First-principles data

Cu (Fm-3m), P-P pair (P on Cu's site), 108-site supercell by r2SCAN (remark: this method missed its lab check on indium's pairs in Cu and Ag; the two sharing one site, which wasn't tried, may be lower) -> binding energy E$_b$ in the most energetically favorable arrangement identified (positive values indicate attraction) 0.026 eV